Crystal  Space group  Method  Remark  Energy of mixing from PbNb2O6 and PbTa2O6 in the C2/m structure [meV/atom]
PbTaNbO6  Cm  PBE0+SOC  doubtful: it includes the strain energy of another functional's geometry  -1.676